{"compound": "PtIn2", "space_group": "C2/m", "method": "r2SCAN", "principal EFG component V_zz at the Pt site [×10²¹ V/m²]": -18.4, "Pt quadrupolar asymmetry parameter η_Q": 0.66}
{"compound": "Ni2Pt", "space_group": "C2/m", "method": "r2SCAN + spin-orbit coupling", "MAE density [MJ/m³]": 1.70, "E_MAE [meV per magnetic atom]": 0.20, "μ₀H_a [T]": 6.8, "magnetic hardness parameter κ": 2.33, "upper limit of the energy product [kJ/m³]": 79}
{"compound": "Y2MnAg", "space_group": "P4/mmm", "method": "r2SCAN + spin-orbit coupling", "MAE density [MJ/m³]": -0.17, "E_MAE [meV per magnetic atom]": -0.10}
{"compound": "ahlfeldite (NiSeO3·2H2O)", "system": "at a temperature of 300 K", "method": "r2SCAN+U", "heat-capacity-weighted relative anharmonic linewidth (% of phonon frequency)": 3.1}
{"compound": "I-42d ZnSnSb2(101) on I-42d AgGaTe2(101), fit 2", "method": "r2SCAN+rVV10 with HSE06 band edges", "remark": "this method missed its lab check", "valence band offset ΔE_v (positive if lower in the substrate) [eV]": 0.36, "conduction band offset ΔE_c (positive if lower in the substrate) [eV]": -0.34}
{"compound": "BaTi2O5", "space_group": "Pnma", "system": "Ti-site Nb, 4c position, (x, y, z) = (0.27, 0.25, 0.9), growth chemical potentials minimizing the defect's E_form", "method": "r2SCAN with HSE06 band edges", "defect formation enthalpy with the Fermi energy at midgap [eV]": -1.04}
{"compound": "SnP2Se6", "space_group": "R3", "method": "r2SCAN+rVV10", "1D u_rms(Sn) at 298 K [angstrom]": 0.113, "1D u_rms(P) at 298 K [angstrom]": 0.104, "1D u_rms(Se) at 298 K [angstrom]": 0.124}
{"compound": "Ba2PdAu4Ge3", "space_group": "P-4m2", "method": "r2SCAN", "principal EFG component V_zz at the Ba site [×10²¹ V/m²]": 0.95}